Calculated properties

RPA@r²SCAN predicts that TiZrN (Cmmm, no. 65) has an energy of mixing ΔE$_{mix}$ (reference states: Zr$_2$N and Ti$_2$N, both in space group Pnnm) of 24.80 meV/atom.